DD-PBE0 on HSE06 geometries predicts that As on Si's site next to N on O's site in alpha-quartz SiO2 (space group P3221) (charge +1, spin 1/2, about C1 symmetry, nucleus: As with 3 O at 1.68 Å and 1 N at 1.76 Å, part of the defect, 1.76 Å from the atom with the most spin) (remark: the isotropic part lacks core polarization) has an isotropic ⁷⁵As hyperfine coupling a of -136 MHz and an axial ⁷⁵As hyperfine coupling b (A∥ = a + 2b) of -4.54 MHz.

HSE gives the N-vacancy pair (N$_\text{As}$–v$_\text{Ga}$) in gallium arsenide (GaAs) (charge -1, spin 1, about Cs symmetry, nucleus: As with 4 Ga at 2.45 to 2.47 Å, 4.06 Å from the atom with the most spin, mean of 2 alike) (remark: the isotropic part lacks core polarization; in a test radical the isotropic part was over 25% off the all-electron value) an isotropic ⁷⁵As hyperfine coupling a of 8.26 MHz and an axial ⁷⁵As hyperfine coupling b (A∥ = a + 2b) of 7.65 MHz.

PBEsol on HSE06 geometries gives As at the Zr position in baddeleyite (zirconia) (charge -2, spin 1/2, about C1 symmetry, nucleus: As with 2 O at 1.84 to 1.85 Å, part of the defect and with the most spin) (remark: this charge is never the stable one; the isotropic part lacks core polarization; in a test radical the isotropic part was over 25% off the all-electron value) an isotropic ⁷⁵As hyperfine coupling a of -95.1 MHz and an axial ⁷⁵As hyperfine coupling b (A∥ = a + 2b) of 237 MHz.